[DFT-LDA] rhombohedral Pt3Te5Se (R3) (remark: doubtful: it includes the strain energy of another functional's geometry): mixing energy relative to PtSe2 and PtTe2 in the P-3m1 structure = 13.67 meV/atom